Crystal  System  Method  Remark  Work function Φ of the adsorbate/substrate system [eV]
Mo(110) with one threefold-site O atom per two top-layer Mo atoms (2×1 periodicity)  intact adsorbed H2O2, surface coverage 0.89 nm⁻²  r²SCAN on r²SCAN+rVV10 geometries  at best metastable, as a reacted form is lower  4.56
bare (010) surface of NiSi (space group Pnma, b < a and b < c)  intact adsorbed PH3, surface coverage 0.89 nm⁻²  r²SCAN on r²SCAN+rVV10 geometries  the thin slab distorts; the surface is metastable, as it has a lower form; at best metastable, as a reacted form is lower  4.22
bare W(110)  intact adsorbed MoCl5, coverage 0.88 per nm²  r²SCAN on r²SCAN+rVV10 geometries  may be in another magnetic state; at best metastable, as a reacted form is lower  5.63
clean RuAl(110)  intact adsorbed acetone, surface coverage 1.00 nm⁻²  r²SCAN on r²SCAN+rVV10 geometries  -  4.10
Ir(111) with a quarter monolayer of O adsorbed at fcc hollows in a (2×2) pattern  reacted GeCl4 (split into ClGe (on Ir) and 3 × Cl (on Ir)), surface coverage 0.98 nm⁻²  r²SCAN on r²SCAN+rVV10 geometries  other products may be lower  6.18
Ru(0001) slab with an ordered (2×2) overlayer of O adatoms in threefold hcp positions (¼ monolayer)  intact adsorbed N2, surface coverage 0.99 nm⁻²  r²SCAN on r²SCAN+rVV10 geometries  -  5.28
clean TiN(100)  intact adsorbed SiMe2(NMe2)2, surface coverage 0.86 nm⁻²  r²SCAN on r²SCAN+rVV10 geometries  -  1.79
bare (001) surface of C54-TiSi<sub>2</sub>  intact adsorbed hexafluoroacetylacetone (enol), surface coverage 0.64 nm⁻²  r²SCAN on r²SCAN+rVV10 geometries  the thin slab distorts; the surface is metastable, as it has a lower form  3.91
pristine rhodium (111) substrate  reacted Sn(NMe2)4 (split into C6H18N3Sn (on Rh) and C2H6N (on Rh)), surface coverage 1.01 nm⁻²  r²SCAN on r²SCAN+rVV10 geometries  other products may be lower  3.36
clean NiAl(110)  reacted WCl6 (split into Cl4W (on Al and Ni) and 2 × Cl (on Al and Ni)), surface coverage 1.08 nm⁻²  r²SCAN on r²SCAN+rVV10 geometries  other products may be lower  4.75
clean CoSi<sub>2</sub>(111) surface with Si–Co–Si trilayer termination  reacted SF4 (split into FS (on Co and Si) and 3 × F (on Si)), surface coverage 0.91 nm⁻²  r²SCAN on r²SCAN+rVV10 geometries  other products may be lower  5.65